Computed values

free-standing monolayer h-BN with a triangular nine-atom hole (six B and three N) whose 9 rim atoms each carry one H, in a periodic sheet of 96 atoms by HSE06-D3(BJ) on r2SCAN+rVV10 geometries → computed gap between the filled and empty levels at Γ 5.16 eV